Calculated properties

Calculations on P substituting for Se (site 3 of 3) in Bi4Sb2Se3Te6 (P3m1) (1 in 9) with HSE06+D3(BJ) yield a computed largest spacing between adjacent energy levels near the Fermi level of 0.499 eV and a computed ε(lowest unoccupied) − ε(highest occupied) of 0.000 eV.

With HISS, we obtain for sulfur on the phosphorus site (SP) (site 5 of 5) in Ba2P7I (P21/m) (substitution level 1/28) a computed largest spacing between adjacent energy levels near the Fermi level of 1.257 eV, a computed ε(lowest unoccupied) − ε(highest occupied) of 1.257 eV, a total spin magnetic moment of the cell of 1 Bohr magnetons and a largest on-site spin moment of 0.222 Bohr magnetons.

Calculations on the neutral oxygen vacancy (VO) (site 1 of 3) in Sr2CuB2O6 (P21/c) (44-atom simulation cell) with DFT-r2SCAN yield a computed largest spacing between adjacent energy levels near the Fermi level of 1.407 eV and a computed ε(lowest unoccupied) − ε(highest occupied) of 0.710 eV.

Calculations on Pb substituting for Li (site 2 of 2) in Li2CaHfF8 (I-4) (1 in 4) with DFT-PBEsol yield a computed largest spacing between adjacent energy levels near the Fermi level of 4.625 eV and a computed ε(lowest unoccupied) − ε(highest occupied) of 0.556 eV.

Calculations on the neutral germanium vacancy (VGe) (site 2 of 2) in LaGe2NbO8 (I-4) (60-atom simulation cell) with DFT-HSE06 (remark: doubtful) yield a computed largest spacing between adjacent energy levels near the Fermi level of 2.231 eV.

With DFT-HSE06, we obtain for titanium on the gallium site (TiGa) in GaN (gallium nitride) (substitution level 1/24) a computed largest spacing between adjacent energy levels near the Fermi level of 2.425 eV, a computed ε(lowest unoccupied) − ε(highest occupied) of 0.933 eV and a largest on-site spin moment of 0.860 Bohr magnetons. Measurements on undoped GaN (P63mc) find a band gap of 3.44 eV (direct).

With DFT-HSE06, we obtain for Br substituting for Cl (next to 1 V) in K2VCl3F (Immm) (1 in 15) (remark: not the ground state) a computed largest spacing between adjacent energy levels near the Fermi level of 3.168 eV, a computed ε(lowest unoccupied) − ε(highest occupied) of 3.168 eV, a total spin magnetic moment of the cell of 15 Bohr magnetons and a largest on-site spin moment of 2.405 Bohr magnetons.

Calculations on a neutral Ti vacancy in CaTiO3 (Imma) (40-atom cell) with DD-r²SCANH yield a computed largest spacing between adjacent energy levels near the Fermi level of 1.592 eV, a computed ε(lowest unoccupied) − ε(highest occupied) of 0.000 eV, a total spin magnetic moment of the cell of 4 Bohr magnetons and a largest on-site spin moment of 0.796 Bohr magnetons. As measured, undoped CaTiO3 (perovskite) has a band gap of 3.5 eV (approximate value).